First-principles data

Within r2SCAN molecular dynamics, the Si primary knock-on atom (PKA) in silicon nitride (Si3N4) (structure: β-Si3N4, coordination: 4 N, cell: 182 atoms, temperature: 0 K, knock-on direction: [-0.23 -0.31 0.54 1], angle from direction to a bonded neighbor: 41°, impact parameter: 0.8 Å to N 3.8 Å ahead, recoil energy: 56.3 eV, one trajectory) is found to have an excess potential energy over the defect-free crystal at t = 36.22 fs of 36.83 eV, an excess potential energy over the defect-free crystal at t = 56.3 fs of 40.08 eV, an excess potential energy over the defect-free crystal at t = 83.27 fs of 38.35 eV, an excess potential energy over the defect-free crystal at t = 124.15 fs of 35.28 eV, an excess potential energy over the defect-free crystal at t = 184.66 fs of 30.35 eV and an excess potential energy over the defect-free crystal at t = 277.88 fs of 27.25 eV.
interstitial H in amorphous Ga-Zn-O with an Ga/Zn atomic ratio of 1/5 was studied in DFT-r2SCAN (remark: a learned potential made the glass; not checked against measurements; the RPA puts such levels lower in energy; some of its traps are shallow in r2SCAN, and may ionise in a larger cell), where its std. dev. over samples of the +1/-1 transition energy level, most stable site for each charge equals 0.10 eV.
Within RPBE + dilute-defect thermodynamics with r2SCAN vibrations, the aluminum self-interstitial in tantalum trialuminide (Al3Ta) (I4/mmm) (near-⟨001⟩ Al-Al split interstitial on the Al site, D022 phase) (remark: not checked against measurements) is found to have a log10 of the equilibrium defect concentration per lattice site at 400 °C in the stoichiometric crystal of -27.6, a lg c_d at thermal equilibrium, 400 °C, +0.2 at.% Al off stoichiometry, c_d per lattice site of -25.7 and a lg c_d at thermal equilibrium, 400 °C, +0.2 at.% Ta off stoichiometry, c_d per lattice site of -29.0.
Within PBE0-D3(BJ)//ωB97X-D3(BJ), dissociative ionization of gas-phase VI4 by electron impact to give VI3⁺ + I + 2e⁻ (remark: not checked against measurements; includes a large, rough spin-orbit shift) is found to have an E_th (thermochemical, 0 K) of 10.23 eV.
Within PBEsol (partly with r2SCAN force constants) + T-matrix and Boltzmann transport, a vacancy on Ga's site in β-Ga2O3 (C2/m) (octahedral Ga site, charge -3, no free-carrier scattering, averaged over directions) (remark: the same calculation in r2SCAN missed its lab check on dopants that give free carriers; the defect's scattering is probably a little low; a lower structure may have been missed; this charge state may not be the stable one) is found to have a concentration of defects at which the phonon thermal conductivity at 300 K falls by 10% of 2.7e+19 cm^-3 and a concentration of defects at which the phonon thermal conductivity at 300 K falls by 50% of 4e+20 cm^-3.
Within one-shot HSE06 on r2SCAN+rVV10 orbitals and geometries, a free-standing (011) film of 4 cation layers cut from polar orthorhombic (Pca21) Hf0.5Zr0.5O2 (polar axis c, Hf and Zr in alternate planes, bare) (remark: this method missed its lab check; it may have no barrier to the lower form; only metastable; the k-mesh can miss a band edge) is found to have an ionization energy (IE) from the bulk VBM at the face with positive polarization charge of 7.02 eV and an ionisation potential from the bulk valence band maximum at the negatively polarised face of 7.52 eV.
A Ga atom (with a share of the trapped electrons; neighbours O at 1.87, 1.88 and 1.93 Å; nearest metal In at 2.56 Å; 4.06 Å from the defect) at interstitial H (charge -1; as a hydroxyl; nearest metals Zn at 2.3 Å, Ga at 2.4 Å, Zn at 2.9 Å, In at 2.9 Å and Ga at 3.0 Å) in amorphous oxide with a metal composition of In:Ga:Zn = 1:2:1 was studied in HSE06 on r2SCAN geometries (remark: such values missed their lab check; a learned potential made the glass; metals trap two of the electrons, and in HSE06 such forms are almost never as stable as charge +1; includes a lasting rearrangement of the glass), where its ⁷¹Ga QCC (C_Q) equals -18.8 MHz and its EFG asymmetry parameter η equals 0.88.
Within DFT-r2SCAN, an O atom (bonded to 2 In and 1 Zn at 1.95 to 2.11 Å) in amorphous InZnO_x (In/Zn = 2/1) (quenched structure 2, no defects) (remark: such values missed their lab check; a learned potential made the glass) is found to have a ¹⁷O NMR quadrupolar coupling parameter C_Q of 4.33 MHz and an EFG asymmetry parameter η of 0.48.
Within DFT-r2SCAN, W migration by the vacancy mechanism in RuAl (Pm-3m) (on Al's site, paired with a vacancy of Al) is found to have a Bader atomic charge of tungsten in the transition-state configuration of 0.89 e, a magnetic moment of W at the transition state of 0.0 Bohr magnetons, a saddle-point relaxation volume of 3.8 Å³ and a shortest W-Ru interatomic distance at the saddle point of 2.34 Å.
An In atom (bonded to 6 O at 2.07 to 2.46 Å; 3.1 Å from the defect's centre; 1.4 Å into the amorphous In3GaZn2O8 from the interface) at interstitial H (charge +1; 1.2 Å into the amorphous Al2O3 from the interface) in a stack of amorphous Al2O3 on amorphous In3GaZn2O8 was studied in PBEsol ΔSCF on HSE06 geometries (remark: atoms' shifts narrowly missed their lab check; one small model of the interface; includes a wider rearrangement of the stack), where its In 3d chemical shift from the average binding energy in the bulk-like region of the amorphous In3GaZn2O8 in the absence of the defect equals 0.55 eV, its initial-state In 3d CLS vs. the mean line of the defect-free a-In3GaZn2O8 interior equals 0.49 eV and its final-state contribution to the In 3d core-level shift relative to the mean line inside defect-free amorphous In3GaZn2O8 equals 0.06 eV.
IrF6(g) + 8 Al(CH3)2Cl(g) → IrAl(s) + 4 Al(CH3)Cl2(g) + 3 Al(CH3)F2(g) + 9 CH3(g) was studied in ωB97M-V with measured sublimation enthalpies and rev-vdW-DF2's formation energy of the solid (remark: this method missed its lab check), where its Δ_rH(298 K) equals -1.08 eV.
Within one-shot HSE06 on r2SCAN+rVV10 orbitals and geometries, an unsupported (111) nanosheet comprising 8 cationic layers of m-HfO2 (P21/c) (4 H2O adsorbed on each surface per 49 Å² cell) (remark: not checked against measurements; sensitive to the arrangement of H) is found to have an ionisation energy change ΔIE from the bare film (bulk band-edge reference, two-face average) of -1.08 eV.
The reaction O-H* + MoCl5 → O-MoCl4* + HCl on OH-terminated α-cristobalite SiO2(101) (single silanols, 4.9 OH/nm²) (lateral cell area: 1.63 nm²) was studied in r2SCAN+rVV10, where its Bader charge of the reacting Mo atom at the transition state equals 2.26 e and its Bader charge of the reacting Cl atom at the transition state equals -0.48 e.
Within r2SCAN+rVV10, wurtzite GaN with Y on 33.3% of the cation sites ((0001) film at +1% biaxial strain, one quasi-random Ga32Y16N48 cell) is found to have a mean Born effective charge of gallium at right angles to the c axis of 2.73 e, a mean c-axis Born effective charge of Ga of 2.78 e, a mean Born effective charge of yttrium at right angles to the c axis of 3.17 e, a mean c-axis Born effective charge of Y of 3.48 e, a mean Born effective charge of nitrogen at right angles to the c axis of -2.88 e and a mean c-axis Born effective charge of N of -3.01 e.
Within a mean-field microkinetic model on r2SCAN+rVV10//rev-vdW-DF2 (worse than guessing on published processes), W(CO)6/Si2H6 thermal ALD of WSi2 (W(CO)6 dosed first) on Si-terminated t-WSi2(112) (t = tetragonal) (doses: 10 Pa for 2 s then 100 Pa for 10 s, with 5 s purges) (remark: this model missed its lab check; growth from the precursor alone may be false; the model has no sink for the precursor's carbon, so any that stays limits growth; saturation is unsure, as dense layers rebuild the surface; unlimited, CVD-like growth from an endless supply of gas, with solid WC favoured) is found to have a net areal density of Si atoms added per cycle at 400 °C of 35 atoms/nm² and a net areal density of W atoms added per cycle at 400 °C of 17 atoms/nm².
an adlayer of N(CH3)2 on Mo(321) (1.11 nm² cell) was studied in rev-vdW-DF2, where its Φ(θ = 0.9 nm⁻²) equals 4.04 eV, its mean net charge per adsorbate from Bader analysis, coverage 0.9 per nm² equals -0.51 e, its Φ(θ = 1.8 nm⁻²) equals 3.73 eV, its mean net charge per adsorbate from Bader analysis, coverage 1.8 per nm² equals -0.52 e, its Φ(θ = 2.7 nm⁻²) equals 3.50 eV and its mean net charge per adsorbate from Bader analysis, coverage 2.7 per nm² equals -0.54 e.
a single In adatom on Si(111), with one H on each top Si atom was studied in transition-state theory on PBEsol with r2SCAN+rVV10's prefactor (remark: the same calculation in r2SCAN+rVV10 missed its lab check on barriers; a lower site between the capping atoms may have been missed; only a scale, as the barrier is under 3 kT), where its single-path hopping rate in the most favorable direction at 250 °C equals 7.3e+10 s⁻¹ and its single-path hopping rate in the most favorable direction at 400 °C equals 1.3e+11 s⁻¹.
Tantalum incorporated on the zinc sublattice in zinc telluride (ZnTe) was studied in r2SCAN+rVV10 with HSE06 band edges, where its lowest stable charge state equals -1 e.
Within rev-vdW-DF2, the reaction CCHCHCHCHC* → CHCHCHCHC* + C* on Ir(111) (remark: this method missed its lab check) is found to have an activation energy from the adsorbed reactant of 1.95 eV.
gaseous MoCp(CO)2 (name: dicarbonyl(cyclopentadienyl)molybdenum) was studied in B2GP-PLYP-D3(BJ)//ωB97X-D3(BJ) (remark: this method's mean absolute error is over its lab check's limit; a ground state's spin is unsure), where its AIE equals 7.04 eV.
Mo(NH)Br* dissociation to Mo(NH)* and Br* on the Mo/N termination of β-Mo2N(001) was studied in harmonic transition-state theory on optB88-vdW//rev-vdW-DF2 (remark: the same calculation in rev-vdW-DF2 missed its lab check on barriers; the saddle has no imaginary mode on a rigid slab; the program warned about an electronic state), where its 200 °C forward rate constant, log10(k/s⁻¹) equals 5.2, its 300 °C forward rate constant, log10(k/s⁻¹) equals 6.6 and its 400 °C forward rate constant, log10(k/s⁻¹) equals 7.5.
the reaction 1/2 [RuCl2(CO)3]2(g) + 2 HI(g) → Ru(s) + 3 CO(g) + I2(g) + 2 HCl(g) was studied in ωB97M(2) with measured sublimation enthalpies (remark: the same calculation in ωB97M-V missed its lab check), where its Δ_rH(298 K) equals 2.70 eV.
Within HSE06 ΔSCF on r2SCAN+rVV10 geometries, a C atom (bonded to 3 H and N; one of 8 alike) of intact adsorbed Hf(NMe2)4 on amorphous InGaZnO4 surface with OH at an areal density of 6.9 nm⁻² (adsorbate coverage of 0.86 per nm²) (remark: not checked against measurements; one small patch, and a learned potential made the glass; the surface is metastable, as it has a lower form) is found to have a C 1s XPS chemical shift vs. C bonded to 3 H and one N in gaseous tetrakis(dimethylamido)hafnium of -0.41 eV.
A Ga atom (bonded to 4 O; 3.20 Å from the defect) at interstitial H (charge -1; as a hydroxyl; nearest metals In at 2.6 Å, In at 2.6 Å, In at 3.2 Å, Ga at 3.2 Å and In at 3.3 Å) in amorphous InGaO_x (In/Ga = 3/1) was studied in HSE06 on r2SCAN geometries (remark: such values missed their lab check; a learned potential made the glass; it may ionize in a larger cell; metals trap two of the electrons, and in HSE06 such forms are almost never as stable as charge +1), where its ⁷¹Ga QCC (C_Q) equals 21.0 MHz.